Compound  Space group  Case  Functional  Remark  Magnetic moment [μ_B/atom]  observed
Fe$_2$CoNi  R3m  (11-20) surface plane, t$_{film}$ = 4.9 Å  DFT (LDA)  -  1.99  -
MnFe2Ge  -  (110) film, about 8 Å thick  DFT-r2SCAN  -  2.02  -
UVMoO6  Cm  -  DFT-HSE06  -  0.56  -
Ti3In2  R-3m  (0001) surface, 9.8 Å film  DFT-r2SCAN  -  0.55  -
Sr$_2$LaFeO$_6$  Fm-3m  -  B1WC  not the ground state  0.30  -
Na$_3$CrO$_4$  I-42m  (100) surface plane, t$_{film}$ = 5.0 Å  DFT-PBEsol  -  0.12  -
Pt$_3$Ni  Pmmm  -  DFT-PBEsol  -  0.28  -
FePt$_2$  I4$_1$/amd  -  DFT-r2SCAN  -  1.34  -
FePt$_3$Ga  C2/c  (001) surface plane, t$_{film}$ = 8.7 Å  HISS  doubtful: the cells may be in different spin or electronic states, so their differences needn't come from the stated change  0.76  -
MgCoO$_3$  R-3  (0001) surface plane, t$_{film}$ = 9.0 Å  optPBE-vdW  -  0.20  -
NbRu$_2$Fe  P4/mmm  (110) surface plane, t$_{film}$ = 8.8 Å  DFT-r2SCAN  -  1.09  -
NpI3  Cmcm  -  rVV10+SOC  -  0.94  -
Fe$_2$CoB$_2$  P4/mbm  -  DFT-PBEsol  -  0.85  -
Mn3Co5Ni2  P4/mmm  (110) surface, 3.4 Å film  BEEF-vdW  not the ground state  2.17  -
Pt$_4$Ni$_3$Sn  I4/mmm  -  DFT-HSE06  doubtful: the run may have ended in a false, metastable or unconverged electronic or spin state  0.53  -
MnPtSe2S2  P2/m  -  r2SCAN+rVV10+SOC  not the ground state  0.50  -
VAlO$_3$  P2$_1$/m  (110) surface plane, t$_{film}$ = 10.4 Å  SCAN+rVV10  not the ground state  0.40  -
TaMn$_5$Al$_4$  P4/mmm  -  DFT-r2SCAN  -  1.46  -
TbZrSb  I4/mmm  -  DFT-HSE06  -  2.25  -
TaMo$_2$C  -  (11-20) slab, film thickness ~8 Å, plane indexed on the ordered lattice, V replacing the outermost Mo atoms  DFT-PBEsol  -  0.15  -
FePt$_4$Pd$_4$  I4/mmm  (110) surface plane, t$_{film}$ = 17.4 Å  DFT-PBEsol  -  0.58  -
Mn2Hg5  -  (100) film, about 10 Å thick, with Au for the outermost Hg  DFT-PBEsol  -  1.11  -
CaMnIrO$_4$  P2/m  -  vdW-DF-cx  -  0.57  -
12R-Ba$_4$ZrRu$_3$O$_{12}$  -  -  DFT-PBEsol  -  0.16  -
tetragonal Ag2FeCuAs2O8  P-4  -  N12-SX  -  0.36  -
FrMnBr$_3$  P6$_3$/mmc  (10-10) surface plane, t$_{film}$ = 19.8 Å  DFT-r2SCAN  not the ground state  1.00  -
CoNi  R-3m  -  vdW-DF-C09  -  1.10  Co0.5Ni0.5 (alloy, Fm-3m): saturation moment per atom 1.14 μB
1T-VSe2  P-3m1  -  rev-vdW-DF2  -  0.19  -
Ni$_3$PtPd$_8$Tl$_4$  I4/mmm  -  SOGGA  -  0.13  -
CuZn$_2$P$_2$O$_8$  P-1  (001) surface plane, t$_{film}$ = 12.3 Å  r2SCAN+D3(BJ)  -  0.08  -
monoclinic La$_2$CoMnO$_6$  -  (010) surface plane, t$_{film}$ = 8.1 Å  DFT-r2SCAN  -  0.60  -
Mn$_2$Fe$_4$CoNi$_5$  Pmm2  -  DFT-HSE06  -  2.01  -